First-principles data

formula	system	theory	remark	migration barrier over 10 Å from the lowest-energy site [eV]
interstitial Na in a-C:H (36 at.% H)	charge state +1, averaged over cells	r²SCAN+rVV10 on r²SCAN geometries	not checked against measurements; the glass is a bond-switching model	0.85